formula & space group & theory & result \\
\hline
Sr2Ga & I4/mmm & r2SCAN+rVV10 & E_exfol 47.8 meV/Å^2; E_exf 246 meV/atom; Fermi-level DOS of the isolated layer 0.87 per eV per atom; monolayer work function 2.66 eV; monolayer thickness between outermost atomic centers 3.59 Å \\
ordered TiI0.5Br1.5 & No. 31 & r2SCAN+U+rVV10 & E_exfol 11.9 meV/Å^2; E_exf 54 meV/atom; vacuum potential jump across the isolated layer 0.04 eV \\
Sb2O3 & C2/m & r2SCAN+rVV10 & E_exfol 18.3 meV/Å^2; E_exf 75 meV/atom; depth of the monolayer valence band maximum below the vacuum level 5.43 eV \\
RhMn2O6 & No. 162 & r2SCAN+U+rVV10 & E_exfol 22.6 meV/Å^2; E_exf 55 meV/atom; exfoliation energy relative to a lower-energy bulk stacking 23.5 meV/Å^2; depth of the monolayer valence band maximum below the vacuum level 7.78 eV \\
ordered CoTeBr0.5Cl0.5 & No. 25 & r2SCAN+rVV10 & E_exfol 20.1 meV/Å^2; E_exf 61 meV/atom; vacuum potential jump across the isolated layer 0.38 eV \\
Cd3ZnBr8 & R-3m & r2SCAN+rVV10 & E_exfol 12.5 meV/Å^2; E_exf 55 meV/atom; depth of the monolayer valence band maximum below the vacuum level 7.52 eV; single-layer electron affinity 3.51 eV; monolayer thickness between outermost atomic centers 3.18 Å \\
SnNpBr6 & No. 12 & r2SCAN+rVV10 & E_exfol 12.1 meV/Å^2; E_exf 73 meV/atom; depth of the monolayer valence band maximum below the vacuum level 6.61 eV \\
Sn2SbTe & No. 160 & r2SCAN+rVV10 & E_exfol 31.8 meV/Å^2; E_exf 124 meV/atom; exfoliation energy relative to a lower-energy bulk stacking 41.5 meV/Å^2; Fermi-level DOS of the isolated layer 0.81 per eV per atom; vacuum potential jump across the isolated layer 0.09 eV \\
cadmium pertechnetate & No. 164 & r2SCAN+rVV10 & E_exfol 22.9 meV/Å^2; E_exf 68 meV/atom; depth of the monolayer valence band maximum below the vacuum level 9.11 eV; single-layer electron affinity 5.06 eV \\
ZrGeTe4 & No. 36 & r2SCAN+rVV10 & E_exfol 22.8 meV/Å^2; E_exf 84 meV/atom; depth of the monolayer valence band maximum below the vacuum level 4.96 eV; single-layer electron affinity 4.00 eV \\
AmI5 & No. 8 & r2SCAN+rVV10 & E_exfol 10.4 meV/Å^2; E_exf 67 meV/atom; vacuum potential jump across the isolated layer 0.11 eV; monolayer total magnetic moment 6.02 μB per formula unit; monolayer thickness between outermost atomic centers 3.81 Å \\
PtGeS4 & No. 10 & r2SCAN+rVV10 & E_exfol 19.4 meV/Å^2; E_exf 67 meV/atom; exfoliation energy relative to a lower-energy bulk stacking 19.7 meV/Å^2 \\
Na2Zr(OH)6 & P-3 & r2SCAN+rVV10 & E_exfol 37.0 meV/Å^2; E_exf 74 meV/atom; depth of the monolayer valence band maximum below the vacuum level 5.97 eV; single-layer electron affinity 0.95 eV; monolayer thickness between outermost atomic centers 3.83 Å \\
Al2Ca2Se5 & No. 164 & r2SCAN+rVV10 & E_exfol 14.7 meV/Å^2; E_exf 23 meV/atom; depth of the monolayer valence band maximum below the vacuum level 5.34 eV; single-layer electron affinity 3.87 eV; monolayer thickness between outermost atomic centers 13.39 Å \\
PtGeO4 & No. 12 & r2SCAN+rVV10 & E_exfol 23.0 meV/Å^2; E_exf 59 meV/atom; exfoliation energy relative to a lower-energy bulk stacking 23.7 meV/Å^2 \\
Bi2BaO4 & No. 166 & r2SCAN+rVV10 & E_exfol 19.9 meV/Å^2; E_exf 40 meV/atom; depth of the monolayer valence band maximum below the vacuum level 4.77 eV \\